DFT results

Crystal & Symmetry & Case & Theory & Strain-induced change in total energy [meV atom⁻¹] & Mean in-plane stress σ∥ (positive = tensile) [GPa] \\
\hline
CaRuCuSi2 & I-4m2, no. 119 & -0.5% biaxial strain in the (001) plane & PET-OMat-S (machine-learned potential) & 0.402 & -0.777 \\